When an In atom (bonded to 6 O; 3.52 Å from the defect) at an O vacancy (charge +2; the missing O was bonded to 1 In and 2 Ga; nearest metals Ga at 2.3 Å, Ga at 2.4 Å, In at 2.6 Å, Zn at 2.8 Å and Ga at 3.1 Å) in amorphous In-Ga-Zn oxide (In:Ga:Zn = 2:3:1) is calculated with HSE06 on r²SCAN geometries (remark: such values missed their lab check, which had only other elements; a learned potential made the glass; includes a lasting rearrangement of the glass), the indium-115 quadrupolar coupling C_Q is 145 MHz.
We ran DFT-r2SCAN on an In atom (bonded to 6 O; 3.69 Å from the defect) at an O vacancy (charge 0; the missing O was bonded to 2 In, 1 Ga and 1 Zn; nearest metals In at 1.7 Å, Ga at 1.8 Å, Zn at 2.2 Å, In at 2.4 Å and In at 3.4 Å) in amorphous indium gallium zinc oxide with an atomic ratio of In:Ga:Zn = 3:2:1 (remark: such values missed their lab check, which had only other elements; a learned potential made the glass) and found that its indium-115 quadrupolar coupling C_Q is 268 MHz and its quadrupolar asymmetry parameter η_Q is 0.41.
We ran HSE06 on r²SCAN geometries on an In atom (bonded to 5 O; to 6 O without the defect; 2.57 Å from the defect) at an O vacancy (charge +2; the missing O was bonded to 1 In and 3 Zn; nearest metals Zn at 2.1 Å, Zn at 2.3 Å, In at 2.6 Å, Zn at 2.9 Å and Zn at 2.9 Å) in a-In-Zn-O (cation ratio In:Zn = 1:2) (remark: such values missed their lab check, which had only other elements; a learned potential made the glass) and found that its indium-115 quadrupolar coupling C_Q is -179 MHz.
When an In atom (bonded to 5 O at 2.00 to 2.39 Å) in amorphous In-Ga-Zn oxide (In:Ga:Zn = 5:1:6) (defect-free, quenched sample 7) is calculated with r²SCAN with semicore states (remark: such values missed their lab check, which had only other elements; a learned potential made the glass; the sign means little, as η is near 1), the indium-115 quadrupolar coupling C_Q is 431 MHz.